[Hg(C<sub>2</sub>HO<sub>4</sub>)(H<sub>2</sub>O)<sub>5</sub>]⁺ cation in water, octahedral, singlet, ligand bound by 1 carboxyl O, protonated at carboxyl O; ligand, in any protonation state: oxalate by B3LYP-D4/C-PCM with 12 explicit outer waters -> mean bond length from Hg to the ligand's carboxyl O 2.280 Å, mean bond length from Hg to water 2.469 Å, number of hydrogen bonds donated to the outer waters 11, number of hydrogen bonds accepted from the outer waters 5